Simulation summary

Within r²SCAN, a Zn atom (bonded to 4 O; 2.69 Å from the defect) at interstitial H (charge +1; as a hydroxyl; nearest metals Ga at 2.4 Å, Zn at 2.6 Å, Zn at 2.6 Å, Ga at 2.6 Å and Zn at 2.7 Å) in amorphous GaZnO_x (Ga/Zn = 1/1) (remark: not checked against measurements; a learned potential made the glass; without the cell's charged background, about 0.2 eV higher per unit of positive charge; with the core hole its sign may differ) is found to have an initial-state Zn 1s core-level binding energy shift relative to the Zn average in the defect-free film of 0.20 eV and a change in the atom's initial-state Zn 1s binding energy on introducing the defect of 0.06 eV. the gas-phase protolysis MoF6 + PH3 → Mo(PH2)F5 + HF was studied in ωB97M-V//ωB97X-D3(BJ) (remark: this method missed its lab check on transition metals' reaction enthalpies), where its ΔH_rxn at 298 K equals 82.8 kJ mol⁻¹, its molar Gibbs energy change on reaction at 100 °C and a pressure of 1 bar equals 77.5 kJ mol⁻¹, its molar Gibbs energy change on reaction at 200 °C and a pressure of 1 bar equals 75.9 kJ mol⁻¹, its molar Gibbs energy change on reaction at 300 °C and a pressure of 1 bar equals 74.0 kJ mol⁻¹ and its molar Gibbs energy change on reaction at 400 °C and a pressure of 1 bar equals 72.0 kJ mol⁻¹. The band of the O-H stretch of weakly hydrogen-bonded OH bonded to Ga (one mode per cell) at the reacting site before the step O-H* + TiCl4 → O-TiCl3* + HCl on amorphous InGaZnO₄ slab bearing 6.9 OH per square nanometer of surface (1.2 nm² per periodic cell) was studied in GGA-PBEsol (remark: such values missed their lab check in r2SCAN+rVV10; one small patch, and a learned potential made the glass), where its harmonic vibrational wavenumber ν̃ equals 3478 1/cm. an Zn atom dissolved interstitially in amorphous Y₂O₃ (total cell charge 0, mean over cells of the lowest-energy site) was studied in r²SCAN (remark: not checked against measurements; a learned potential made the glass; the glass settled further in some cells), where its solution energy referenced to bulk Zn equals 0.68 eV and its E_sol (ref. free Zn atom) equals -0.79 eV.